Formula, Symmetry, Case, Functional, Remark, Result
orthorhombic VCoAs, "Pnma, #62", "(001)-oriented surface, thickness t = 13.7 Å", PBEsol, doubtful, mean nearest-neighbour distance 2.341 Å; slab thickness between the outermost nuclei 12.52 Å; shortest nearest-neighbor distance 2.246 Å
hexagonal Mo2Ru3Ni, "P-6m2, #187", "(11-20)-oriented surface, thickness t = 8.2 Å", PBEsol, -, mean nearest-neighbour distance 2.511 Å; slab thickness between the outermost nuclei 6.755 Å; shortest nearest-neighbor distance 2.343 Å
tetragonal Th2Pd2In, "P4/mbm, #127", "(100)-oriented surface, thickness t = 3.9 Å", r2SCAN, -, mean nearest-neighbour distance 2.840 Å; slab thickness between the outermost nuclei 2.060 Å; shortest nearest-neighbor distance 2.805 Å
MgNi5, -, "(010) slab, approximately 11 Å thick, with Au on the outermost Ni sites", PBEsol, -, mean nearest-neighbour distance 2.513 Å; geometric thickness (center to center of the outermost atoms) 11.11 Å; distance from a substituted site to the nearest host atom in the film 2.594 Å
hexagonal Au3Ag2Sn3, "P63/mcm, #193", "(10-11)-oriented surface, thickness t = 11.2 Å", PBEsol, -, mean nearest-neighbour distance 2.761 Å; slab thickness between the outermost nuclei 10.99 Å; shortest nearest-neighbor distance 2.671 Å
tetragonal SnHg3S4, "I-42m, #121", "(100)-oriented surface, thickness t = 15.0 Å", r2SCAN, -, mean nearest-neighbour distance 2.476 Å; slab thickness between the outermost nuclei 14.44 Å; shortest nearest-neighbor distance 2.336 Å
rhombohedral K3LaBr6, "R-3, #148", "(11-20)-oriented surface, thickness t = 8.2 Å", HSE06, -, mean nearest-neighbour distance 3.018 Å; slab thickness between the outermost nuclei 6.545 Å; shortest nearest-neighbor distance 2.890 Å
orthorhombic MgY3Ir2RhZn2, "Amm2, #38", "(010)-oriented surface, thickness t = 6.2 Å", r2SCAN, -, mean nearest-neighbour distance 2.686 Å; slab thickness between the outermost nuclei 4.917 Å; shortest nearest-neighbor distance 2.604 Å
tetragonal NiAu4, "I4/m, #87", "(101)-oriented surface, thickness t = 10.0 Å", r2SCAN, -, mean nearest-neighbour distance 2.685 Å; slab thickness between the outermost nuclei 9.174 Å; shortest nearest-neighbor distance 2.627 Å
tetragonal LiZnPO4, "I-4, #82", "(100)-oriented surface, thickness t = 4.7 Å", HSE06, -, mean nearest-neighbour distance 1.621 Å; slab thickness between the outermost nuclei 4.128 Å; shortest nearest-neighbor distance 1.487 Å
tetragonal Ca2PdIn, "P4/mmm, #123", "(110)-oriented surface, thickness t = 9.9 Å", r2SCAN, -, mean nearest-neighbour distance 3.000 Å; slab thickness between the outermost nuclei 7.999 Å; shortest nearest-neighbor distance 2.864 Å
Sc3Co2Zn, P4/mmm, "(101) surface, 8.9 Å film", PBEsol, -, mean nearest-neighbour distance 2.580 Å; slab thickness between the outermost nuclei 7.503 Å; shortest nearest-neighbor distance 2.403 Å
monoclinic Sr2AlGeAs, "P21/m, #11", "(010)-oriented surface, thickness t = 12.8 Å", HSE06, -, mean nearest-neighbour distance 2.673 Å; slab thickness between the outermost nuclei 11.02 Å; shortest nearest-neighbor distance 2.375 Å
hexagonal Ba3Ca, "P-6m2, #187", "(11-20)-oriented surface, thickness t = 4.2 Å", r2SCAN, -, mean nearest-neighbour distance 4.241 Å; slab thickness between the outermost nuclei 2.716 Å; shortest nearest-neighbor distance 4.133 Å
Ti2NbIn, P4/mmm, "(110) surface, 9.4 Å film", r2SCAN, -, mean nearest-neighbour distance 2.765 Å; slab thickness between the outermost nuclei 7.463 Å; shortest nearest-neighbor distance 2.684 Å
tetragonal Zr4TiN5, "I4/m, #87", "(110)-oriented surface, thickness t = 20.1 Å", r2SCAN, -, mean nearest-neighbour distance 2.191 Å; slab thickness between the outermost nuclei 19.08 Å; shortest nearest-neighbor distance 2.086 Å